DFT results

hydroxylated (111) surface of bixbyite-type Y2O3 with a bridging OH coverage of 3.1 nm⁻², surface Y atom (bonded to 5 O, and to N of the adsorbate; 1.3 Å below the adsorbate-free surface's top heavy atom; one of 2 alike) beside the adsorbed product of the step O-H* + Ti(NMe2)4 → O-Ti(NMe2)3* + HNMe2, areal coverage of 0.52 per square nanometer by HSE06 ΔSCF on r2SCAN+rVV10 geometries (remark: its lab check passed, but had no case like this; the product may have lower forms; less sure for a transition metal in a compound) → Y 3d5/2 core-level shift with respect to the substrate line 0.14 eV